chalcopyrite magnesium silicon nitride, at a pressure of 2.5 GPa by DFT-PBE -> length of lattice vector a 4.608 Å, length of lattice vector c 8.019 Å, crystal density 3.137 g/cm3, average nearest-neighbor distance 1.841 Å [experimental value: MgSiN2 (Pna21) at ambient pressure: density = 3140 kg/m³ (ceramic, 300 K)]
Nb$_2$Mo$_3$ (space group C2/m, monoclinic), -1% [100] uniaxial strain by MACE-MPA-0 (machine-learned potential) -> energy difference ΔE with respect to the unstrained lattice 0.829 meV atom⁻¹, uniaxial tensile stress (negative in compression) -1.639 GPa
ordered In$_{0.5}$GaAl$_{0.5}$S$_3$ (space group Cm, monoclinic) by HSE06@PBE -> calculated E$_g$^dir 1.922 eV
PtSn4-type IrSn$_4$, +1.5% (001) biaxial strain by DFT-r2SCAN -> length of lattice vector a 6.439 Å, b-axis length 11.84 Å, length of lattice vector c 6.216 Å, crystal density 9.351 g/cm3, average nearest-neighbor distance 2.769 Å, shortest bond length from Ir to its first coordination sphere 2.769 Å